Q: What does HSE06 give for HfCu2Tl2Se4 in C2/m?
A: The shortest interatomic distance is 2.448 Å.

Task: estimate the r2SCAN result for Sn substituting for P in Sr3Ca3As4P2 in P-62m (1 in 6) (remark: doubtful).
Answer: total spin magnetic moment of the cell 0.500 μ_B and maximum local spin moment 0.089 μ_B

Task: estimate the r2SCAN+rVV10 result for Sn4Cu4PdNi7 in Pmmm.
Answer: heat of formation -0.10 eV atom⁻¹

Task: estimate the PET-OMAD-S (machine-learned potential) result for Zr4Ag4Si3Ge5 in I4mm.
Answer: heat of formation -0.47 eV atom⁻¹

Task: estimate the HSE06 result for the neutral N self-interstitial (N_i) in Li3H3N2 in Pm (vs. pure elements, 32 atoms/cell) (remark: doubtful: it includes the strain energy of another functional's geometry).
Answer: defect formation enthalpy ΔHf 2.09 eV

Task: estimate the PBEsol result for the neutral Ag vacancy (V_Ag) in AgPd6Sb in P4/mmm (vs. pure elements, 32 atoms/cell).
Answer: defect formation enthalpy ΔHf 1.63 eV

Q: What does PBEsol give for Sn2Pb3S2Se3 in R3m?
A: The volume per atom is 26.5 Å3/atom.

Task: estimate the r2SCAN result for the neutral Ni vacancy (V_Ni) in Ga2Cu2NiPdZr2 in P-4m2 (32-atom supercell).
Answer: average outward relaxation of the first-neighbor shell around the defect -0.048 Å and maximum host-atom displacement 0.127 Å